Calculated properties

Calculations on Mn9Co4Ga11 intermetallic in C2/m with r²SCAN yield a shear modulus of 48 GPa and a Young's modulus of 126 GPa.
With r²SCAN, we obtain for the zirconium molybdenum oxide Zr15MoO32 in P1 a shear modulus of 112 GPa and a Young's modulus of 289 GPa.
Calculations on the barium lead telluride Ba3PbTe4 in Pmmm with r2SCAN+rVV10 yield a shear modulus of 19 GPa and a Young's modulus of 48 GPa.
Calculations on Sr4Nb5O15 in C2/m with r2SCAN+rVV10 yield a shear modulus of 104 GPa and a Young's modulus of 266 GPa.
With r²SCAN, we obtain for the barium strontium vanadium nitride BaSrV4N8 in P-31m a shear modulus of 47 GPa and a Young's modulus of 122 GPa.
Calculations on TlSbTe2 in R-3m with r2SCAN+rVV10 yield a shear modulus of 22 GPa and a Young's modulus of 54 GPa.
With r²SCAN, we obtain for α-NaFeO2-type KBiS2 a shear modulus of 26 GPa and a Young's modulus of 64 GPa.
With r2SCAN+rVV10, we obtain for Zr2CN in R-3m a shear modulus of 184 GPa and a Young's modulus of 443 GPa.
Calculations on Sr3OTe2 in Pnma with r²SCAN yield a shear modulus of 23 GPa and a Young's modulus of 57 GPa.
With r²SCAN, we obtain for SmHO in F-43m a shear modulus of 73 GPa and a Young's modulus of 184 GPa.
With r²SCAN, we obtain for HoRhZn intermetallic in Pnma a shear modulus of 33 GPa and a Young's modulus of 91 GPa.
Calculations on LuNi in Pnma with r²SCAN yield a shear modulus of 31 GPa and a Young's modulus of 85 GPa.
With r²SCAN, we obtain for Sc2SnTe4 in C2/m a shear modulus of 21 GPa and a Young's modulus of 52 GPa.
Calculations on MnFeCo6 intermetallic in Amm2 with r²SCAN yield a shear modulus of 106 GPa and a Young's modulus of 269 GPa.
With r²SCAN, we obtain for the potassium thallium tin oxide K3Tl3SnO8 in R-3m a shear modulus of 34 GPa and a Young's modulus of 89 GPa.
Calculations on CaLaMgTaO6 in Pc with r²SCAN yield a shear modulus of 84 GPa and a Young's modulus of 213 GPa.
Calculations on Sc4In3Ga intermetallic in P4/mmm with r²SCAN yield a shear modulus of 41 GPa and a Young's modulus of 104 GPa.
Calculations on Ru2Ge3 in Pbcn with r²SCAN yield a shear modulus of 105 GPa and a Young's modulus of 264 GPa.
With r2SCAN+rVV10, we obtain for the mercury antimonide HgSb2 in P-3m1 a shear modulus of 17 GPa and a Young's modulus of 44 GPa.
Calculations on Er3Rh3Ga8 intermetallic in Immm with r²SCAN yield a shear modulus of 54 GPa and a Young's modulus of 139 GPa.
Calculations on the sodium aluminum telluride NaAlTe3 in P21/c with r2SCAN+rVV10 yield a shear modulus of 7 GPa and a Young's modulus of 18 GPa.
With r²SCAN, we obtain for Y3Al4 intermetallic in Immm a shear modulus of 52 GPa and a Young's modulus of 124 GPa.
With r²SCAN, we obtain for the scandium cobalt boride ScCo2B2 in I4/mmm a shear modulus of 139 GPa and a Young's modulus of 334 GPa.
Calculations on Ba16WGe16Si15 in R3 with r²SCAN yield a shear modulus of 31 GPa and a Young's modulus of 77 GPa.
With r²SCAN, we obtain for Co8Sn intermetallic in I4/mmm a shear modulus of 84 GPa and a Young's modulus of 219 GPa.
Calculations on CsCl-type NiGa with r²SCAN yield a shear modulus of 51 GPa and a Young's modulus of 139 GPa.
With r²SCAN, we obtain for the yttrium nitride Y2N in R-3m a shear modulus of 31 GPa and a Young's modulus of 82 GPa.
With GGA-PBEsol, we obtain for the magnesium zirconium oxide MgZr2O5 in Cmcm a shear modulus of 60 GPa and a Young's modulus of 159 GPa.
With r²SCAN, we obtain for Mg2Zr in I4/mmm a shear modulus of 39 GPa and a Young's modulus of 96 GPa.
With r²SCAN, we obtain for BaMo(AsO4)2 in C2/m a shear modulus of 33 GPa and a Young's modulus of 84 GPa.
Calculations on Ta4Nb5 intermetallic in I4/mmm with r²SCAN yield a shear modulus of 47 GPa and a Young's modulus of 129 GPa.
Calculations on the strontium beryllium oxide Sr2BeO3 in Cmce with r2SCAN+rVV10 yield a shear modulus of 56 GPa and a Young's modulus of 145 GPa.